ordered Ti5Zn4In0.5Ga0.5 [I4/mmm] / PET-MAD-S 1.6 (machine-learned potential) (remark: without LO-TO splitting) / highest phonon wavenumber at q = 0 (without LO–TO splitting): 293 cm-1
ordered Hf0.5Zr0.5VSe4 [P2/m] / rev-vdW-DF2 / near-Fermi-level density of states (DOS, window half-width ≈ 0.4 eV): 0.514 states/eV per atom / spin polarization around the Fermi energy: 59.25 % / maximum local spin moment: 1.230 Bohr magnetons
CsKLaBiSe4 [P2/m] / HSE06 hybrid DFT (remark: doubtful) / CBM effective mass: 0.31 m_0
ordered In0.2Al0.8P0.8As0.2 [I-4] / GFN1-xTB (tight binding) / isotropic shear modulus μ (Hill approximation): 31.62 GPa / VRH-averaged elastic modulus E: 82.30 GPa / elastic tensor component C11: 103.9 GPa / elastic tensor component C12: 47.68 GPa / elastic tensor component C13: 54.90 GPa / elastic tensor component C33: 98.39 GPa
Rb2AgCuTe2 [P-6m2] / SevenNet-0 (machine-learned potential) / E_form: -0.63 eV atom⁻¹
YInMn2O7 [Imma] / r2SCAN meta-GGA / density: 5.984 g/cm3 / average nearest-neighbor distance ⟨dNN⟩: 1.952 angstrom / unit-cell parameter a: 6.896 angstrom / b lattice parameter: 6.990 angstrom / c lattice constant: 9.801 angstrom / mean distance between the manganese site and the 6 closest atoms: 1.898 angstrom
Ni2AgPb [I4/mmm] / DFT-LDA / cell volume per atom: 14.3 Å3/atom
ordered Mg0.25Zn0.75S [P-43m] / DFT (PBEsol) / reciprocal of the direction-averaged inverse hole effective mass: 0.418 m_0 / isotropic shear modulus μ (Hill approximation): 28.65 GPa / VRH-averaged elastic modulus E: 75.97 GPa / elastic tensor component C11: 95.86 GPa / elastic tensor component C12: 61.14 GPa
ordered Hf3Zr0.5Ti0.5As [P4/mmm] / DFT (PBEsol) / cell volume per atom: 23.5 Å3/atom
C14H10Cl4FeO2S7 [P-1], at 4 GPa / MACE-MPA-0+D3(BJ) (machine-learned potential) / lowest Γ-point phonon frequency excluding acoustic modes (imaginary reported as negative): 40.95 cm-1
ordered PbS0.25Se0.5Te0.25 [Cmmm] / HLE16 / calculated band-gap energy: 1.33 eV
TaW3Ir2 [Cmmm], on the lattice of TaW3Cu2 / r²SCAN+rVV10 / near-Fermi-level density of states (DOS, window half-width ≈ 0.2 eV): 0.586 states/eV per atom